Simulation summary

Cu₄SnPbTe₆ (Cm, No. 8) was studied in DFT (LDA), where its electronic density of states near the Fermi level (within about 0.4 eV) equals 0.384 states/eV per atom.
Within DFT-PBEsol, CaScTiPt2 (I-4m2) is found to have an electronic density of states near the Fermi level (within about 0.2 eV) of 0.848 states/eV per atom, a GH of 30.06 GPa, a Young's modulus (Voigt–Reuss–Hill average) of 82.52 GPa, an elastic tensor component C11 of 137.3 GPa, an elastic tensor component C12 of 89.12 GPa and an elastic tensor component C13 of 91.96 GPa.
Rb₂CdZrO₄ (I4̄, No. 82) (on the lattice of K2CdZrO4) was studied in DFT-HSE06 (remark: doubtful: it relaxed to a cell whose proportions differ from the given one's by over 8%), where its calculated lowest direct bandgap equals 4.641 eV.
Within DFT-r2SCAN, BaMg₃Se₄ (P6₃/mmc, No. 194) is found to have an εs of 18.0.
Within DFT-r2SCAN, TaNb3AsBi3 (Pmm2) (+2.4% uniaxial strain along [010]) (remark: without LO-TO splitting) is found to have an ω_max(Γ) of 239 cm⁻¹.
YIn₂SbTe₆ (Pm, No. 6) was studied in r2SCAN+rVV10, where its average Y-site bond length (6 nearest neighbors) equals 3.084 Å.
Within HSE06+BSE, AlSiCN (P3m1, No. 156) (-1.5% biaxial strain in the (11-20) plane) is found to have a 589 nm refractive index with excitonic contributions included of 2.515.
Within DFT-HSE06, CuAgZnSiSe₄ (I4̄, No. 82) is found to have a wavenumber of the lowest-lying optical phonon at the Brillouin zone centre (negative if imaginary) of 50.43 cm⁻¹.
Within r2SCAN+SOC, La2ZnHg5Si2 (Amm2) is found to have a formation energy of -0.41 eV/atom.
Within DFT (LDA), In₂AlGaAs₂Sb₂ (Pm, No. 6) (-1.5% biaxial strain in the (001) plane) is found to have an atomic volume of 27.2 A^3/atom.
Within SOGGA, Ba2MgCdZn2Se6 (C2/m) is found to have a formation energy of -1.15 eV/atom.
Within PET-OMat-S (machine-learned potential), PbCuAgGeS₃Se (P1, No. 1) is found to have an atomic volume of 23.5 A^3/atom.
Within DFT-PBEsol, Ce₂O₂Se (P3̄m1, No. 164) (on the lattice of Ce2O2S) is found to have a calculated energy gap of 0.00 eV.
Within DFT-r2SCAN, Sr2AgAl (Fm-3m) (on the lattice of Sr2AgZn) is found to have an electronic density of states near the Fermi level (within about 0.2 eV) of 0.769 states/eV per atom, a ⟨vF⟩ of 4.699 10⁵ m/s, an isotropically averaged Drude plasma energy of 4.247 eV and a ρ × λ (directional average) of 15.21 10⁻¹⁶ Ω m².
Within DFT-PBEsol, ZnSiPSb (Cc, No. 9) (+1.5% biaxial strain in the (001) plane, other dimensions held) (remark: doubtful) is found to have an εs of 16.2.
NbRu₂Pt (P4/mmm, No. 123) was studied in PET-OMat-S (machine-learned potential) (remark: without LO-TO splitting), where its ω_max(Γ) equals 195 cm⁻¹.
Within DFT-r2SCAN, Y2ScCu3 (P4/mmm) is found to have a unit-cell parameter a of 3.388 Å, a unit cell dimension c of 10.16 Å, a crystal density of 5.887 g cm⁻³ and an average nearest-neighbor distance of 2.888 Å.
Within DFT-r2SCAN, TaCuGe (P63/mmc) (on the lattice of ZrCuGe) is found to have a wavenumber of the lowest-lying optical phonon at the Brillouin zone centre (negative if imaginary) of 78.70 cm⁻¹.
Within DFT-r2SCAN, SrIr₂O₆ (P3̄1m, No. 162) is found to have an atomic volume of 14.1 A^3/atom.
Cs₂Rb₂AuI₂Cl (P2/m, No. 10) was studied in MGGAC, where its calculated energy gap equals 3.51 eV.
Hf₂WAu (P4/mmm, No. 123) was studied in DFT-PBEsol, where its bulk modulus B equals 171 GPa.
Li₂BaTiO₄ (I4̄2m, No. 121) was studied in DD-RSH-CAM, where its calculated energy gap equals 7.70 eV.
Within r2SCAN+rVV10, Na2Ag2TiSe4 (C222) is found to have a formation energy of -0.88 eV/atom.
Within HISS+SOC, Y₃Cd₂Ag (P4/mmm, No. 123) is found to have an electronic density of states near the Fermi level (within about 0.2 eV) of 0.562 states/eV per atom.
Y₂SbTe (C2/m, No. 12) was studied in DFT-HSE06, where its atomic volume equals 29.2 A^3/atom.
Hf₂TaVS₄Se₄ (C2/m, No. 12) was studied in MS0, where its magnetic moment per atom equals 0.17 μB/atom.
Within PET-OMat-S (machine-learned potential), Tl₂PbI₄ (C2/m, No. 12) is found to have an atomic volume of 45.8 A^3/atom.
Within EV93, Sr₂OsO₆ (P3̄, No. 147) (remark: doubtful) is found to have a harmonic mean of the directional hole effective masses of 2.050 m_e.
Within DFT-PBEsol, tetragonal YOF (+1.5% shear strain between [110] and [001]) is found to have an E_strain of 0.318 meV per atom and a shear stress σs of 0.518 GPa.
Within BEEF-vdW, TiVTa₂O₈ (Imm2, No. 44) is found to have an atomic volume of 11.5 A^3/atom.
Within MACE-MPA-0 (machine-learned potential), Pb₄Zn₂S₃Se₃ (C2/m, No. 12) is found to have a formation energy of -0.51 eV/atom.
Within DFT-PBEsol, KNa₄CuO₂Se (P4/mmm, No. 123) is found to have an atomic volume of 20.6 A^3/atom.